When Zr5Ti7O24 in P2 is calculated with r2SCAN meta-GGA, the strongest infrared line wavenumber is 391 1/cm, the integrated intensity of the strongest infrared absorption band is 9531 km/mol, the total intensity of the IR-active modes is 63898 km/mol and the maximum polar LO phonon wavenumber is 829 1/cm.
When RbSO2F in P21/m is calculated with r2SCAN meta-GGA, the strongest infrared line wavenumber is 1170 1/cm, the integrated intensity of the strongest infrared absorption band is 638 km/mol, the total intensity of the IR-active modes is 1449 km/mol and the maximum polar LO phonon wavenumber is 1231 1/cm.
We ran r2SCAN and HSE06 on CrAsS in P213 and found that its strongest infrared line wavenumber is 312 1/cm, its integrated intensity of the strongest infrared absorption band is 150 km/mol, its total intensity of the IR-active modes is 275 km/mol and its maximum polar LO phonon wavenumber is 359 1/cm.
We ran r2SCAN meta-GGA on Cu2MgSiS4 in Pmn21 and found that its strongest infrared line wavenumber is 516 1/cm, its integrated intensity of the strongest infrared absorption band is 545 km/mol, its total intensity of the IR-active modes is 2485 km/mol and its maximum polar LO phonon wavenumber is 547 1/cm.